Q: What does GW (G0W0 from HSE06) give for YTlSnI6 (P312, trigonal)?
A: The calculated E_g (direct) is 4.368 eV.

Task: estimate the HSE06 result for zinc-blende CdS (F-43m) (+1.5% shear strain between [110] and [001]).
Answer: calculated E_g (direct) 2.096 eV
Experimentally, unstrained CdS (cubic, F-43m) has a band gap of 2.5 eV (direct).

Task: estimate the HISS+SOC result for In7N3Sb4 (R3) (at 4 GPa) (remark: doubtful).
Answer: calculated E_g (direct) 0.498 eV

Q: What does evGW0@r2SCAN give for TeSeO6 (R-3, rhombohedral)?
A: The calculated E_g (direct) is 3.054 eV.

Task: estimate the GW (G0W0 from PBEsol) result for InAlSb2 (P3m1, trigonal) (-2.25% (0001) biaxial strain).
Answer: calculated E_g (direct) 0.943 eV

Q: What does TM give for TaBiO5 (C2/c, monoclinic) (fixed VBiO5 cell)?
A: The calculated E_g (direct) is 1.301 eV.

Task: estimate the HSE06 result for LiTaRuGe (F-43m, cubic).
Answer: calculated E_g (direct) 2.237 eV

Q: What does HSE06 give for Pb3HgS2Te2 (P3m1, trigonal) (fixed Cd3HgS2Te2 cell)?
A: The calculated E_g (direct) is 0.821 eV.